| Compound | Space group | System | Method | V/N [Å³ per atom] |
|---|---|---|---|---|
| GaLuO3 | #194 | -0.5% biaxial strain in the (0001) plane | PET-OMAD-S (machine-learned potential) | 12 |